DFT results

Task: estimate the DFT-PBE result for yttrium scandium aluminum nitride (Y$_{3}$Sc$_{2}$AlN$_{6}$) [P3m1] (P3m1 chemical order, 14% hetero-pairs).
Answer: configurational energy relative to the ordered P3m1 structure containing 29% unlike pairs 6.395 meV atom⁻¹